Computed values

Crystal; Case; Functional; Remark; Transition level above valence band of 4H-SiC (-3/-4) [eV]
Si vacancy near the SiO2/4H-SiC(11-20) interface; 0.7 Å from interface 1 inside the 4H-SiC, coordinated by 3 C and 1 O; HISS; "one site in one model; one charge is only metastable; not converged with the cell's size; the same calculation in HSE06 missed its lab check"; 4.81